DFT results

Compound, Space group, System, Functional, Remark, Highest-frequency Γ mode without LO–TO splitting [cm⁻¹]
PtV₅, "C2/m, No. 12", fixed Ta₅Pt cell, PET-MAD-S 1.6 (machine-learned potential), without LO-TO splitting, 244